Calculated properties

Sr4CoAu (P4/mmm) by PBEsol (remark: doubtful) -> largest spin moment on one atom 0.001 μB, spin polarisation near the Fermi level -25.76 %
In5N4Sb (R3m) by MACE-MPA-0 (machine-learned potential) -> lowest optical phonon at the zone centre (negative if imaginary) 25.22 cm⁻¹
Zn4SeS2Te (Cm), +3.6% uniaxial strain along [100] by PET-OMat-S (machine-learned potential) (remark: without LO-TO splitting) -> highest zone-center phonon 266 cm-1
MgCd6SeTe6 (R3m) by PBEsol -> elastic Debye temperature 166.4 K
Ge4F4IBr3 (Cm) by rVV10 -> volume 23.0 Å³/atom
TiGeSi2O8 (Immm) by r2SCAN -> hole mass (harmonic mean over directions) 1.480 m_e, highest zone-centre vibration of the computed cell 908.6 cm⁻¹, energy of mixing from GeSiO4 and TiSiO4 in the Cmmm structure 26.37 meV/atom
Cr4Ru (I4/m) by PBEsol -> density of states within about 0.2 eV of the Fermi level 1.145 states/eV per atom
VNb2CN2 (I4/mmm) by MACE-MPA-0 (machine-learned potential) -> volume 10.6 Å³/atom
Zr2Ir3Cd2 (R-3m), -2.4% uniaxial strain along [1-100] by HSEsol -> computed band gap 0.00 eV
CaLuGaSi (Amm2) by PBEsol -> bulk modulus 67 GPa
Mg4IrPtAl2 (P-6m2) by PBEsol -> formation energy -0.59 eV/atom
Sr3Sc2O6 (I4/mmm), +2.4% biaxial strain in the (001) plane, other dimensions held by PBEsol -> mean in-plane stress, positive in tension 5.994 GPa